Simulation summary

Within HSE, N at the O position (NO) in Sr₂CuGaO₃S (P4/nmm) (4f site at (0.75, 0.25, 0.29)) (remark: further charges may be stable) is found to have a (-/0) defect level above the top of the valence band of 0.41 eV and a (-/0) defect level below the bottom of the conduction band of 1.65 eV.
Mg on Ga's site in Ga2O3 (Pbcn) was studied in HSE, where its (-/+) defect level above the top of the valence band equals 1.08 eV and its (-/+) defect level below the bottom of the conduction band equals 3.21 eV.
Within DD-RSH-CAM, W on Ta's site in monoclinic LaTaO4 (P21/c) is found to have a (0/+) defect level above the top of the valence band of 4.18 eV, a (0/+) defect level below the bottom of the conduction band of 2.00 eV, a (-/0) defect level above the top of the valence band of 4.60 eV, a (-/0) defect level below the bottom of the conduction band of 1.58 eV, a (2-/-) defect level above the top of the valence band of 5.36 eV and a (2-/-) defect level below the bottom of the conduction band of 0.82 eV.
C on N's site in Tb3ONSe2 (C2/m) was studied in r2SCAN with HSE06 band edges (remark: 4f levels left out), where its (2+/3+) defect level above the top of the valence band equals 0.32 eV, its (2+/3+) defect level below the bottom of the conduction band equals 2.61 eV, its (+/2+) defect level above the top of the valence band equals 0.35 eV, its (+/2+) defect level below the bottom of the conduction band equals 2.58 eV, its (0/+) defect level above the top of the valence band equals 0.83 eV and its (0/+) defect level below the bottom of the conduction band equals 2.11 eV.